crystal	space group	system	experiment	method	result
MnNiCuO₄	Cmcm	-	-	PBE+U	lattice constant a 5.635 Å; lattice constant b 8.850 Å; lattice constant c 6.176 Å
Al₂GaN₃	Cm	-	-	DFT-PBE	lattice constant a 11.57 Å; lattice constant b 3.158 Å; lattice constant c 7.475 Å; density 4.168 g/cm³; mean distance to the nearest neighbour 1.911 Å; β of the conventional cell 104.9 °
ScGeSe₂I	I4̄m2	-0.8% biaxial strain in the (001) plane	-	DFT-PBEsol	lattice constant a 4.181 Å; lattice constant c 16.62 Å; density 4.600 g/cm³; mean distance to the nearest neighbour 2.660 Å; shortest distance from Se to its first shell of neighbours 2.548 Å; longest distance from Se to its first shell of neighbours 2.699 Å
α-InCuSe₂	-	+2% uniaxial strain along [001]	unstrained InCuSe2 (I-42d): density = 5.65 g/cm³ (298 K); unstrained InCuSe2 (chalcopyrite, I-42d): a = 5.78, c = 11.6 Å (300 K)	DFT-PBE	lattice constant a 5.813 Å; lattice constant c 12.04 Å; density 5.492 g/cm³; mean distance to the nearest neighbour 2.499 Å; shortest distance from Se to its first shell of neighbours 2.446 Å; longest distance from Se to its first shell of neighbours 2.657 Å
V2TaNbO8	C2/m	-	-	DFT (LDA)	lattice constant a 9.287 Å; lattice constant b 5.876 Å; lattice constant c 4.643 Å; density 6.603 g/cm³; mean distance to the nearest neighbour 1.955 Å; β of the conventional cell 90.76 °
HfTiSi2	P21/m	-	-	DFT-PBEsol	lattice constant a 5.099 Å; lattice constant b 3.684 Å; lattice constant c 6.675 Å; density 7.485 g/cm³; mean distance to the nearest neighbour 2.516 Å; β of the conventional cell 91.04 °
MnCl₂	C2/m	-1.2% biaxial strain in the (001) plane	unstrained MnCl2 (R-3m): density = 2.98 g/cm³ (given as specific gravity)	rev-vdW-DF2	lattice constant a 6.230 Å; lattice constant b 3.605 Å; lattice constant c 6.216 Å; density 3.178 g/cm³; mean distance to the nearest neighbour 2.513 Å; shortest distance from Cl to its first shell of neighbours 2.513 Å
Sn₄Si₄C₅Ge₃	P3m1	at 6 GPa	-	rev-vdW-DF2	lattice constant a 3.379 Å; lattice constant c 26.27 Å; density 5.530 g/cm³; mean distance to the nearest neighbour 2.075 Å; shortest distance from C to its first shell of neighbours 1.822 Å; longest distance from C to its first shell of neighbours 2.141 Å